Computed values

Compound & Space group & Method & Result \\
\hline
Nb33B6N14 & P321 & DFT (r2SCAN) & magnetic moment 0.00 μB/atom \\
La3Cu2In3 & P-62m, hexagonal & DFT (r2SCAN) & theoretical density 7.03 g/cm^3; decomposition energy (negative if stable) 77 meV per atom; cohesive energy (E_coh) 3.78 eV per atom; D(E_F) 0.58 per eV per atom \\
Ni11IrTa6Te12 & Cm, monoclinic & r2SCAN+rVV10 & volume per atom 19.9 Å3/atom \\
CuNiHfO4 & P2/c & r2SCAN+U & volume per atom 10.8 Å3/atom \\